compound & symmetry & system & functional & remark & result \\
\hline
rhombohedral CdInAsS(11-20) surface & R3m, #160 & 10.6 Å thick film & PBEsol & - & theoretical lowest direct bandgap 1.045 eV \\
tetragonal ScCuGa2 & P4/mmm, #123 & W_Sc defect, 1 out of 8 & PET-OMat-S (machine-learned potential) & - & energy of substitution 1.79 eV \\
tetragonal Ti3Ta2NbRu6 & P4mm, #99 & neutral V_Ru defect (next to 2 Nb and 6 Ti), 24-atom supercell, referenced to the pure elements & TM & doubtful: it includes the strain energy of another functional's geometry & formation energy 2.14 eV \\
monoclinic CuZrF6 (copper(II) hexafluorozirconate) & C2/m, #12 & (001) slab, 4.1 Å thick film & r²SCAN & - & maximum site-projected spin moment 0.798 Bohr magnetons \\
monoclinic Hf2IrSi2 & C2/m, #12 & Bi_Si defect, 1 out of 12 & HSE06 & - & N(E) within ~0.4 eV of EF 0.259 states/eV per atom \\
tetragonal Zr6C2N(110) surface & P42/mnm, #136 & 7.7 Å thick film & HISS & - & N(E) within ~0.2 eV of EF 0.635 states/eV per atom \\
ZrNb2VN4 & Pmm2 & - & PBEsol & - & N(E) within ~0.4 eV of EF 0.409 states/eV per atom \\
inverse trirutile WV2O6(100) surface & - & 4.6 Å thick film & PBEsol & - & E_vac − EF 4.96 eV \\